First-principles data

carborundum in P63mc, no. 186, S_C at a triple Shockley stacking fault (3SSF) of type (5,3) on (0001), 4H polytype, Zhdanov stacking sequence running towards the silicon face, in the 0 charge state by r2SCAN (VASP) (remark: the charge may not stay on the guest) → Bader charge of S at the site nearest the fault plane -1.6 e, closest sulfur–silicon contact at the position nearest the plane of the fault 2.185 Å, distance of the S atom from its nominal position when occupying the site nearest the fault plane 0.02 Å, Bader charge on S in the bulk-like region far from the fault -1.6 e, smallest sulfur–silicon separation well away from the fault 2.161 Å, S off-site displacement (far from the fault plane) 0.07 Å
gallium mononitride in P63mc, no. 186, sulfur at a substitutional nitrogen site at the extrinsic stacking fault on the (0001) plane, q = +1 by r2SCAN → Bader charge of S at the site nearest the fault plane -1.04 e, shortest interatomic distance from S at the site adjacent to the fault plane (closest site) 2.249 Å, Bader charge on S in the bulk-like region far from the fault -1.06 e, distance between S and its closest neighboring atom, far from the fault 2.252 Å
uncovered (110) face of molybdenum, S atom (in C4H9S; bonded to C, and to 3 Mo of the surface) of reacted BuSH (split into C4H9S (on Mo) and H (on Mo)), θ = 0.89 nm⁻² by r2SCAN on r2SCAN+rVV10 geometries (remark: other products may be lower) → ground-state partial charge on S from Bader analysis -0.68 e, final-state Bader charge of S, including the core-hole charge -0.56 e, number of electrons gained by the adsorbate on core-hole formation from Bader analysis, which overestimates the charge transfer 0.76
pristine NiAl(110), S atom (bonded to 2 Ni and 2 Al of the surface) of adsorbed atomic S, θ = 1.08 nm⁻² by r2SCAN on r2SCAN+rVV10 geometries → ground-state partial charge on S from Bader analysis -1.11 e, final-state Bader charge of S, including the core-hole charge -0.81 e, number of electrons gained by the adsorbate on core-hole formation from Bader analysis, which overestimates the charge transfer 0.70
uncovered (110) face of tungsten, S atom (in FS; bonded to F, and to 3 W of the surface) of reacted SF6 (split into FS (on W) and 5 × F (on W)), θ = 0.88 nm⁻² by r2SCAN on r2SCAN+rVV10 geometries (remark: other products may be lower) → ground-state partial charge on S from Bader analysis -0.24 e, final-state Bader charge of S, including the core-hole charge -0.29 e, number of electrons gained by the adsorbate on core-hole formation from Bader analysis, which overestimates the charge transfer 0.98
adsorbate-free (111) surface of CoSi2 with Si/Co/Si as its top three atomic layers, S atom (in FS; bonded to F, and to Si and Co of the surface) of reacted SF4 (split into FS (on Co and Si) and 3 × F (on Si)), θ = 0.91 nm⁻² by r2SCAN on r2SCAN+rVV10 geometries (remark: other products may be lower) → ground-state partial charge on S from Bader analysis 0.04 e, final-state Bader charge of S, including the core-hole charge -0.06 e, number of electrons gained by the adsorbate on core-hole formation from Bader analysis, which overestimates the charge transfer 0.95
monoclinic hafnium(IV) oxide, S–O defect pair (S_O–O_i), charge -2, on the O site with 3 Hf at 2.04 to 2.14 Å, atom: S with 5 Hf at 2.40 to 3.07 Å and 9 O at 2.60 to 3.01 Å, part of the defect by r2SCAN → ground-state q_Bader(S) -1.10 e
Si(100)-(2×1), with one Cl on each dimer atom, S atom (bonded to 2 Si of the surface) of adsorbed atomic S, coverage 0.85 per nm² by r2SCAN on r2SCAN+rVV10 geometries (remark: a bond of the surface opens) → ground-state partial charge on S from Bader analysis -1.27 e, final-state Bader charge of S, including the core-hole charge -0.78 e, number of electrons gained by the adsorbate on core-hole formation from Bader analysis, which overestimates the charge transfer 0.51